First-principles data

According to evGW0@r2SCAN, BeZnS2 [No. 115] has a calculated largest gap near E_F of 4.366 eV and a calculated HOMO-LUMO gap of 4.366 eV.
At the r2SCAN+SOC level, a neutral Mg-on-Pd antisite (site 3 of 4) in Mg2Pd9In [P4/mmm] (24-atom cell) shows an average DOS within approximately ±0.4 eV of the Fermi level of 0.679 states/eV per atom.
At the GGA-PBEsol level, AuCuIn [No. 139] shows a ΔH_f of -0.12 eV atom⁻¹.
At the GGA-PBEsol level, a substitutional cadmium impurity at the scandium site (Cd_Sc) in Sc2C [No. 164] (substituted fraction x = 1/18) shows an energy of substitution of 1.32 eV.
At the HSEsol level, the (010) surface of Pb5S2Se3 [Immm] (12.1 Å film) shows an ionization potential of 4.83 eV.
According to r²SCAN, Cs2IrCl4Br2 [No. 139] has a lattice constant a of 7.569 Å, a c of 9.906 Å, a theoretical density of 4.445 g/cc, a ⟨d_NN⟩ of 2.666 Å and a shortest interatomic contact of 2.347 Å.
According to GGA-PBEsol, a neutral native silicon interstitial (Si_i) in TiSi3O8 [No. 5] (cell size N_atoms = 24) has a largest host-atom relaxation distance of 0.356 Å.
According to TM, Y2Rh2Au [P4/mbm] (remark: doubtful: it includes the strain energy of another functional's geometry) has a ΔH_f of -0.68 eV atom⁻¹.
According to PET-MAD-S 1.6 (machine-learned potential), a substitutional zinc impurity at the aluminum site (Zn_Al) in Y3Ni6Al2 [No. 229] (substituted fraction x = 1/8) has an energy of substitution of 0.55 eV.
According to r²SCAN, the (11-20) surface of TiMo3Ga2C2 [P3m1] (4.5 Å film) has an average DOS within approximately ±0.2 eV of the Fermi level of 0.580 states/eV per atom.
At the MGGAC level, a (100)-oriented surface of CsAlTe2 [No. 140] (d_slab = 9.0 Å) shows an ionization potential of 5.87 eV.
At the r²SCAN level, a (100)-oriented surface of Cs2AuH5 [No. 107] (d_slab = 12.4 Å) shows an ionization potential of 3.22 eV.